DFT results

amorphous SiO2/largely crystalline HfO2 with a layer of Rb-Ge oxide containing 75% Rb and 25% Ge was studied in r2SCAN (remark: a learned potential made the glass), where its ΔVth equals -1.638 V, its added thickness equals 2.855 angstrom and its energy per cation with respect to the bulk crystalline oxide equals -1.586 eV. cubic FeCo(110) on top of orthorhombic ScAlN2(110) [wurtzite (10-10)] was studied in r2SCAN+rVV10 with HSE06 band edges (remark: this method failed a lab check: a barrier's change between two metals on one substrate), where its electron injection barrier equals 1.86 eV and its hole injection barrier equals 2.35 eV. the tetragonal HfSiO4(101)/cubic LaAlO3(110) interface was studied in r2SCAN+rVV10, where its separation work equals 1.74 J/m2, its shortest distance across the interface equals 2.02 angstrom and its interface dipole Δ equals -0.66 eV. the cubic BAs(111)B/monoclinic PbTi3O7(001) heterojunction was studied in r2SCAN+rVV10 with HSE06 band edges, where its hole barrier from BAs into PbTi3O7 equals 2.65 eV and its electron barrier from PbTi3O7 into BAs equals 1.12 eV.